Computed values

Q: What does GGA-PBE give for GaAlAsSb [No. 156] ([1-100] axis strained uniaxially by +2.4%)?
A: The E_strained − E_unstrained is 3.681 meV atom⁻¹ and the applied uniaxial stress (σ > 0 for tension) is 1.903 GPa.

Task: estimate the GGA-PBE result for CZTS (Cu2ZnSnS4) [No. 121] ([001] axis strained uniaxially by -2%).
Answer: E_strained − E_unstrained 1.307 meV atom⁻¹ and applied uniaxial stress (σ > 0 for tension) -0.971 GPa

Task: estimate the PET-OMAD-S (machine-learned potential) result for ordered Si0.5Ge0.5 [No. 51] (-3% (010) biaxial strain, out-of-plane dimension fixed).
Answer: E_strained − E_unstrained 23.59 meV atom⁻¹ and average of the two in-plane principal stresses (tension taken as positive) -6.262 GPa

Q: What does MACE-MPA-0 (machine-learned potential) give for ReMn5Pt2 [No. 38] (-2.4% [001] uniaxial strain, lateral dimensions fixed)?
A: The E_strained − E_unstrained is 6.763 meV atom⁻¹ and the applied uniaxial stress (σ > 0 for tension) is -6.948 GPa.

Task: estimate the GGA-PBE result for ordered W0.75Mo0.25O3 [No. 47] ([100] axis strained uniaxially by +0.5%).
Answer: E_strained − E_unstrained 0.614 meV atom⁻¹ and applied uniaxial stress (σ > 0 for tension) 2.857 GPa

Q: What does GGA-PBEsol give for ordered In0.5Ga0.5Sb [No. 156] (-3.6% (10-10) biaxial strain, out-of-plane dimension fixed)?
A: The E_strained − E_unstrained is 31.75 meV atom⁻¹ and the average of the two in-plane principal stresses (tension taken as positive) is -4.734 GPa.

Q: What does PET-MAD-S 1.6 (machine-learned potential) give for hafnium nitride (HfN) [No. 194] (-3% equibiaxial strain in (0001))?
A: The E_strained − E_unstrained is 37.84 meV atom⁻¹ and the average of the two in-plane principal stresses (tension taken as positive) is -19.02 GPa.

Q: What does MACE-MPA-0+D3(BJ) (machine-learned potential) give for t-selenium ([0001] axis strained uniaxially by -1%) (remark: doubtful: it relaxed to a cell whose proportions differ from the given one's by over 8%)?
A: The E_strained − E_unstrained is 0.279 meV atom⁻¹ and the applied uniaxial stress (σ > 0 for tension) is -0.307 GPa.

Q: What does MACE-MPA-0 (machine-learned potential) give for WC-type molybdenum phosphide ([11-20] axis strained uniaxially by -1%)?
A: The E_strained − E_unstrained is 1.538 meV atom⁻¹ and the applied uniaxial stress (σ > 0 for tension) is -3.461 GPa.

Q: What does PET-OMat-S (machine-learned potential) give for Ti2Ta3Nb3C4 [No. 156] ([0001] axis strained uniaxially by -1%)?
A: The E_strained − E_unstrained is 1.456 meV atom⁻¹ and the applied uniaxial stress (σ > 0 for tension) is -3.408 GPa.

Task: estimate the PET-OMat-S (machine-learned potential) result for ordered Sn0.5Ge0.5O2 [No. 65] ([010] axis strained uniaxially by -1.2%).
Answer: E_strained − E_unstrained 1.839 meV atom⁻¹ and applied uniaxial stress (σ > 0 for tension) -4.510 GPa

Q: What does GGA-PBEsol give for 3C-SiC [F-43m] (+2% uniaxial strain along [001], other dimensions held)?
A: The E_strained − E_unstrained is 5.000 meV atom⁻¹ and the applied uniaxial stress (σ > 0 for tension) is 7.561 GPa.

Task: estimate the PBE+D3(BJ) result for Mo4SSe6Te [Pm] (+4.5% uniaxial strain along [010], other dimensions held).
Answer: E_strained − E_unstrained 19.89 meV atom⁻¹ and applied uniaxial stress (σ > 0 for tension) 6.825 GPa

Task: estimate the GGA-PBEsol result for Ge3Si [P3m1] (+2.4% uniaxial strain along [1-100]).
Answer: E_strained − E_unstrained 4.896 meV atom⁻¹ and applied uniaxial stress (σ > 0 for tension) 3.113 GPa

Q: What does PET-OMAD-S (machine-learned potential) give for Sr2Cu3O5 [No. 71] (-3% equibiaxial strain in (100))?
A: The E_strained − E_unstrained is 22.94 meV atom⁻¹ and the average of the two in-plane principal stresses (tension taken as positive) is -10.53 GPa.

Task: estimate the DFT-LDA result for tiemannite (mercury selenide) (+2.4% (111) biaxial strain, out-of-plane dimension fixed).
Answer: E_strained − E_unstrained 12.40 meV atom⁻¹ and average of the two in-plane principal stresses (tension taken as positive) 2.793 GPa

Task: estimate the rigid-ion Morse (force field) result for tetragonal strontium titanate (-3.6% (001) biaxial strain, out-of-plane dimension fixed) (remark: doubtful).
Answer: E_strained − E_unstrained 42.38 meV atom⁻¹ and average of the two in-plane principal stresses (tension taken as positive) -17.30 GPa

Task: estimate the BKS (force field) result for α-quartz silica (+2% (0001) biaxial strain, out-of-plane dimension fixed).
Answer: E_strained − E_unstrained 3.002 meV atom⁻¹ and average of the two in-plane principal stresses (tension taken as positive) 1.819 GPa

Task: estimate the optB88-vdW result for K3NaS2O8 [P-3m1] (+2.4% biaxial strain in the (10-10) plane).
Answer: E_strained − E_unstrained 4.347 meV atom⁻¹ and average of the two in-plane principal stresses (tension taken as positive) 1.885 GPa

Task: estimate the DFT-LDA result for PtNi3GeSi3 [No. 6] ([100] axis strained uniaxially by +3%) (remark: doubtful).
Answer: E_strained − E_unstrained 6.979 meV atom⁻¹

Task: estimate the SevenNet-0 (machine-learned potential) result for PtNi3Ge4 [No. 26] ([100] axis strained uniaxially by +4.5%).
Answer: E_strained − E_unstrained 4.847 meV atom⁻¹ and applied uniaxial stress (σ > 0 for tension) 2.662 GPa

Task: estimate the SevenNet-0 (machine-learned potential) result for titanium dioxide(B) (+3.6% [010] uniaxial strain, lateral dimensions fixed).
Answer: E_strained − E_unstrained 12.99 meV atom⁻¹ and applied uniaxial stress (σ > 0 for tension) 8.992 GPa

Task: estimate the TPSS result for Al2NP [R3m] (+2.4% biaxial strain in the (0001) plane).
Answer: E_strained − E_unstrained 12.27 meV atom⁻¹ and average of the two in-plane principal stresses (tension taken as positive) 5.235 GPa

Q: What does PET-MAD-S 1.6 (machine-learned potential) give for paraelectric lithium niobate (-1% equibiaxial strain in (0001))?
A: The E_strained − E_unstrained is 1.858 meV atom⁻¹ and the average of the two in-plane principal stresses (tension taken as positive) is -2.862 GPa.